First-principles data

extra hydrogen atom in an interstitial position near the (001) Si/SiO2 boundary (atomistic model 2), host a-SiO2, depth from interface 1: 5.3 Å, bonded neighbors: 1 O at q = +1, 1 Si at q = -1 by HISS (remark: one site in one model; its depth differs with its charge; the same calculation in HSE06 missed its lab check) → thermodynamic charge-state transition energy (+1/-1) from the top of the silicon valence band 1.15 eV